α-Al$_2$O$_3$ (R$\bar{3}$c), Tc$_{Al}$ center, charge +2, spin 1, about C1 symmetry, nucleus: O with 1 Tc at 1.87 Å and 3 Al at 1.91 to 2.11 Å, 1.87 Å from the atom with the most spin / HSE06 / isotropic ¹⁷O HFCC -1.23 MHz / ¹⁷O anisotropic HFCC A$_{aniso}$ (A∥ = A$_{iso}$ + 2A_aniso) -7.32 MHz / spin-up minus spin-down electron count in the atom's Voronoi cell 0.080 electrons / local s-channel spin population (PAW-sphere projection) 0.001 electrons / N$_p$↑ − N$_p$↓ in the atom's PAW sphere 0.046 electrons
polar orthorhombic HfO$_2$ (Pca2$_1$), Y$_{Hf}$ center, charge 0, spin 1/2, about C1 symmetry, nucleus: O with 3 Hf at 2.05 to 2.15 Å, 2.71 Å from the atom with the most spin / HSE06 (remark: a lower, rearranged state exists; the defect's images may have set the spin's place; the electron may be partly the host's own) / isotropic ¹⁷O HFCC -5.46 MHz / ¹⁷O anisotropic HFCC A$_{aniso}$ (A∥ = A$_{iso}$ + 2A_aniso) -6.50 MHz / nuclear quadrupole coupling constant of ¹⁷O 1.13 MHz / nuclear quadrupole coupling asymmetry η 0.62 / spin-up minus spin-down electron count in the atom's Voronoi cell 0.036 electrons / local s-channel spin population (PAW-sphere projection) 0.001 electrons